| Crystal | Method | Remark | log10 of the jump frequency in s⁻¹ from the landing site over the through-membrane barrier at 25 °C | log10 of the jump frequency in s⁻¹ from the landing site over the through-membrane barrier at 400 °C |
|---|---|---|---|---|
| one Si atom on free-standing monolayer h-BN with a four-atom hole (one N and its three neighbours) whose 6 rim atoms each carry one H | transition-state theory on RPBE-D3(0) on r2SCAN+rVV10 geometries | not checked against measurements; the atom probably desorbs more easily than it passes; assumes that the spin changes freely; rough, by a factor of ten or more; no tunnelling | -10.1 | 2.1 |